Computed values

Within LAK on r2SCAN geometries, an O atom (bonded to 1 In and 2 Ga; 3.68 Å from the defect) at an O vacancy (charge +2; the missing O was bonded to 2 Ga and 1 Zn; nearest metals Zn at 2.8 Å, Ga at 3.0 Å, Ga at 3.1 Å, Ga at 3.1 Å and Zn at 3.1 Å) in low-density amorphous structure of InGaZnO4 at 5.24 grams per cubic centimetre (remark: such values missed their lab check; a learned potential made the glass; includes a lasting rearrangement of the glass) is found to have a quadrupole coupling C_Q of ¹⁷O of 4.43 MHz.